DFT results

According to revPBE, wurtzite SiGe in P63mc (+1.5% biaxial strain in the (0001) plane) (remark: doubtful: the gap is so narrow that the bands may be inverted) has a hole mass (harmonic mean over directions) of 0.156 m_e.
According to DFT-PBEsol, Si2As2O in Cmc2_1 has a hole mass (harmonic mean over directions) of 0.594 m_e.
According to r²SCAN+rVV10, Mo3WSe8 in Pmm2 (-0.75% (010) biaxial strain) has a hole mass (harmonic mean over directions) of 0.955 m_e.
At the DFT-PBE level, Ga2B3P5 in Imm2 (-1.2% uniaxial strain along [001]) (remark: doubtful) shows a hole mass (harmonic mean over directions) of 0.278 m_e.
At the DFT-r2SCAN level, a 2D form of SnHf2S3Se3 (ε_biax = -3% in plane) shows a hole mass (harmonic mean over directions) of 0.235 m_e, an energy relative to the unstrained cell of 22.91 meV/atom and a mean in-plane stress, positive in tension of -3.179 N/m.
At the DFT-PBEsol level, Cu2Li2NCl in Immm (remark: doubtful) shows a hole mass (harmonic mean over directions) of 1.550 m_e.
According to DFT-PBE, K3CsCl4 in R-3m has a hole mass (harmonic mean over directions) of 1.880 m_e.
According to DFT-PBEsol, TiHf3O8 in Immm (-1.5% strain applied along the [100] axis) has a hole mass (harmonic mean over directions) of 2.100 m_e, an energy relative to the unstrained cell of 3.418 meV/atom and a uniaxial stress, positive in tension of -6.032 GPa.
At the PBE+D3(BJ) level, MoW3S4Se4 in Cm (+1.6% (100) biaxial strain) shows a hole mass (harmonic mean over directions) of 0.710 m_e, an energy relative to the unstrained cell of 7.260 meV/atom and a mean in-plane stress, positive in tension of 3.912 GPa.
At the DFT-PBEsol level, ZnCdGe2O6 in R3 (remark: doubtful) shows a hole mass (harmonic mean over directions) of 2.526 m_e.
At the DFT-PBEsol level, Sr2HfTiO6 in I4/m (remark: doubtful) shows a hole mass (harmonic mean over directions) of 2.024 m_e.
At the DFT-PBE level, Pb4SSeTe2 in Fmmm shows a hole mass (harmonic mean over directions) of 0.125 m_e and an energy relative to the Pmm2 order of -1.427 meV/atom.
According to PW91, CaCdMg2Se4 in Cm (using the Mg2CdCaS4 cell parameters) has a hole mass (harmonic mean over directions) of 0.538 m_e.
According to DFT (LDA), Na2O in Pn-3m (remark: doubtful) has a hole mass (harmonic mean over directions) of 0.790 m_e.
According to DFT-r2SCAN, Pb2SSe in P4/nmm has a hole mass (harmonic mean over directions) of 0.148 m_e.
According to DFT-PBE, YNiSb in F-43m (remark: doubtful: the gap is so narrow that the bands may be inverted) has a hole mass (harmonic mean over directions) of 0.237 m_e.
According to PW91, ZrHfO4 in P-4m2 (remark: doubtful) has a hole mass (harmonic mean over directions) of 1.296 m_e.
According to mBJ, Zn7S4Se3 in R3m has a hole mass (harmonic mean over directions) of 0.566 m_e.
According to revTPSS, rocksalt BaO (at a pressure of 4 GPa) has a hole mass (harmonic mean over directions) of 0.969 m_e.
According to DFT (LDA), GeSi3O8 in Pmmm (at 10 GPa) has a hole mass (harmonic mean over directions) of 1.211 m_e.
According to PBE+D4, cubic perovskite CdCsF3 in Pm-3m (remark: doubtful) has a hole mass (harmonic mean over directions) of 1.011 m_e.
According to DFT-PBEsol, Mg2H2GeO5 in Imm2 (+3% [010]/[001] shear strain) (remark: doubtful) has a hole mass (harmonic mean over directions) of 5.927 m_e.
At the PBEsol+D3(BJ)-ATM level, ThO2 in Fm-3m (+2% biaxial strain in the (001) plane) shows a hole mass (harmonic mean over directions) of 1.251 m_e, an energy relative to the unstrained cell of 14.54 meV/atom and a mean in-plane stress, positive in tension of 8.086 GPa.
At the DFT-r2SCAN level, Sn2K2Se5 in C2/c (at a pressure of 4.5 GPa) (remark: doubtful: the k-points may have missed a band edge, or a crossing of bands) shows a hole mass (harmonic mean over directions) of 0.847 m_e.